Simulation summary

compound, system, method, remark, thermodynamically stable charge state for EF at the Si₀.₅Ge₀.₅ valence band maximum [e], thermodynamically stable charge state at EF = E_CBM in Si₀.₅Ge₀.₅ [e]
a Ge dangling bond (backed by two Si and one Ge) with added NH2 near the interface of SiO2 on relaxed Si0.5Ge0.5(001), 0.9 Å into the Si0.5Ge0.5 from interface 1, HISS, one site in one model; shallow levels aren't counted; a lower structure may be missing; the passivant also bonds to other atoms; its rebonding leaves an atom further out short of a bond, 1, 0.00